DFT results

According to r2SCAN, Mn3As (Cmcm) has a formation energy from the elements of -0.28 eV per atom. According to r2SCAN, MgBeSi2C3 (P63/mmc, hexagonal) has a formation energy from the elements of -0.14 eV per atom.